Simulation summary

1. (110)-oriented α-HAlO<sub>2</sub> surface, 4.1 Å film: GGA-PBEsol (remark: doubtful: it includes the strain energy of another functional's geometry) E<sub>surf</sub> 1.35 J m-2; vs observed: HAlO2 (boehmite, Cmcm): mean surface energy = 0.5 J/m²
2. (110)-oriented tetragonal Ag1 Al1 Cu1 Ni1 surface (space group P4mm, no. 99), 6.2 Å film: GGA-PBEsol (remark: doubtful) electronic density of states near the Fermi level (within about 0.2 eV) 0.496 states/eV per atom
3. orthorhombic Si2 Ti1 Zr1 (space group Pmc2<sub>1</sub>, no. 26), Zr-site Nb (NbZr) (site 2 of 2), 25% Nb: r2SCAN meta-GGA lattice parameter along the a axis 3.705 Å, lattice constant b 10.24 Å, c 6.719 Å, avg. dopant–NN distance (7 neighbors) 2.694 Å, change in average atomic volume -2.075 %
4. monoclinic Ba2 La1 O6 Ta1 (space group C2/m, no. 12), neutral missing O atom (VO) (4-fold site), 30-atom cell, from the pure elements: GGA-PBEsol defect formation energy 6.50 eV
5. trigonal Co1 Cu1 Ni1 (space group P3m1, no. 156): GGA-PBEsol cell volume per atom 10.7 Å³/atom
6. low cristobalite (SiO<sub>2</sub>): vdW-DF-cx (remark: doubtful: it includes the strain energy of another functional's geometry) enthalpy of formation -2.88 eV atom⁻¹; vs observed: formation enthalpy = -909 kJ/mol (α-cristobalite, 298 K)
7. MgZnO2 (space group P-4m2), Cu substituting for Mg, 1 in 8: MACE-MPA-0+D3(BJ) (machine-learned potential) substitutional energy 4.91 eV
8. InGaS2 (space group R3m), sheet, 1 layer: HSE06@PBE calculated minimum direct band gap 2.950 eV